Simulation summary

Compound; Space group; Functional; Remark; D(E) averaged from about 0.2 eV below to about 0.2 eV above EF [states/eV per atom]
CaTi2S4; #10; GFN1-xTB (tight binding); doubtful: it relaxed to a cell whose proportions differ from the given one's by over 8%; 2.155
rutile tantalum dioxide; #136; DFT (PBE); -; 0.407